1. InScO3 [No. 161]: PBEsol heat of formation -2.62 eV atom⁻¹
2. HgCd3S4 [P-4m2]: LDA heat of formation -0.57 eV atom⁻¹
3. ScTiCu4ZnAl [P4/mmm]: LDA (remark: doubtful: it includes the strain energy of another functional's geometry) heat of formation -0.34 eV atom⁻¹
4. Hf2Cu2Si2AsP [No. 99]: LAK heat of formation -0.56 eV atom⁻¹
5. BaMgAu2Ga2 [No. 164]: LDA (remark: doubtful: it includes the strain energy of another functional's geometry) heat of formation -0.62 eV atom⁻¹
6. D019 YMg3: r2SCAN heat of formation -0.10 eV atom⁻¹
7. K3RbBeAs2 [No. 160]: r2SCAN+D3(BJ) heat of formation -0.55 eV atom⁻¹
8. Be2Zn3Se3TeS [Cm]: HSE06 heat of formation -0.83 eV atom⁻¹
9. Cd6HfO8 [No. 225]: LDA heat of formation -1.75 eV atom⁻¹
10. OsIr7 [No. 225]: optB86b-vdW heat of formation 0.01 eV atom⁻¹
11. Zn2SCl2 [No. 164]: PET-OMat-S+D3(BJ) (machine-learned potential) heat of formation -1.04 eV atom⁻¹
12. Cu3Ir4Ge2 [No. 164]: MACE-MPA-0 (machine-learned potential) heat of formation -0.04 eV atom⁻¹
13. N2H8AtCl [No. 216]: r2SCAN heat of formation -0.55 eV atom⁻¹
14. BaCaAg2As2 [No. 164]: PET-MAD-S 1.6 (machine-learned potential) heat of formation -0.92 eV atom⁻¹
15. LiAgGa2Se4 [No. 82]: SG4 (remark: doubtful: it includes the strain energy of another functional's geometry) heat of formation -0.62 eV atom⁻¹
16. Hg3Zn2Al [No. 65]: PBEsol heat of formation 0.12 eV atom⁻¹
17. Mg2CdZn2S5 [No. 160]: r2SCAN heat of formation -1.21 eV atom⁻¹
18. Sn2GaO [No. 160]: r2SCAN heat of formation -0.32 eV atom⁻¹
19. Ti4NbCo [No. 123]: mBEEF (remark: doubtful: it includes the strain energy of another functional's geometry) heat of formation -0.11 eV atom⁻¹
20. AuCd [No. 62]: MACE-MPA-0 (machine-learned potential) heat of formation -0.17 eV atom⁻¹ [lab value: AuCd (phase not stated): formation enthalpy = -9.28 kcal/mol (298.15 K)]
21. SrGe2Te3 [No. 164]: PBEsol heat of formation -0.57 eV atom⁻¹
22. Rb4HClBr2 [P2/m]: PBEsol heat of formation -1.46 eV atom⁻¹
23. Ge2Sn3 [No. 74]: r2SCAN heat of formation 0.06 eV atom⁻¹
24. ScTlGeBr6 [No. 149]: PBEsol heat of formation -1.28 eV atom⁻¹